| crystal | case | theory | remark | silicon–oxygen bond length [Å] | silicon–chlorine bond length [Å] | Si–Si bond length [Å] | interatomic distance of the Si-O bond (adsorbate to substrate) [Å] | height above the topmost non-hydrogen atom of the adsorbate-free surface [Å] |
|---|---|---|---|---|---|---|---|---|
| α-cristobalite SiO2(101) slab with single (Q3) silanols at a coverage of 4.9 nm⁻² | Si atom (in Cl4HOSi2; bonded to O, Cl and Si, and to O of the surface) of the adsorbed product of the step O-Si(SiCl3)Cl2* + H2O → O-Si(SiCl3)Cl(OH)* + HCl (earlier: Si2Cl6 binds at O-H and loses Cl as HCl; SiCl3 = trichlorosilyl), coverage 0.61 per nm² | r2SCAN+rVV10 | the product may have lower forms | 1.62 | 2.04 | 2.33 | 1.61 | 1.4 |